Computed values

AM05 predicts that delta-Al3Ni2 (P-3m1) has a D(E) averaged from about 0.2 eV below to about 0.2 eV above EF of 0.265 states/eV per atom.
LAK predicts that TaWMoP3 (R3) has a mean atomic volume of 15.2 Å³ per atom.
PBEsol+D3(BJ) predicts that Na2La2Se3S (Cm) has a mean atomic volume of 25.5 Å³ per atom.
r2SCAN meta-GGA predicts that In2GaAsSb2 (Cm) has a lattice parameter a of 6.428 Å, a cell length b of 5.646 Å, a length of lattice vector c of 8.383 Å, a density of 6.924 g/cc, a mean NN distance of 2.807 Å and a conventional-cell β of 103.1 deg.
r2SCAN meta-GGA predicts that WNi2 (Immm) has a lattice parameter a of 2.632 Å, a cell length b of 3.606 Å, a length of lattice vector c of 7.653 Å, a density of 13.77 g/cc, a mean NN distance of 2.531 Å and a shortest Ni–X distance (X in the first shell) of 2.531 Å.
PET-MAD-S 1.6 (machine-learned potential) predicts that beta-NiAl ([110] axis strained uniaxially by -1%) has a ΔE vs. the undeformed cell of 0.694 meV atom⁻¹ and a σ_uniaxial (tensile > 0) of -1.870 GPa.
r2SCAN meta-GGA predicts that Pt7Au (Fm-3m) has a formation energy of 0.03 eV atom⁻¹.
HSE06 hybrid DFT gives Hf2ZrGeO8 (I-4) a calculated direct gap Eg,dir of 6.305 eV.